Simulation summary

r2SCAN+rVV10 predicts that one V atom on free-standing monolayer GaSe with one Se vacancy in the upper face (remark: not checked against measurements; assumes that the spin changes freely; leaving the opening costs more) has an energy barrier for passing through the monolayer from its lowest-energy site of 2.83 eV.
r2SCAN+rVV10 gives one Ag atom on free-standing pristine monolayer InSe (remark: not checked against measurements) an energy barrier for passing through the monolayer from its lowest-energy site of 0.92 eV.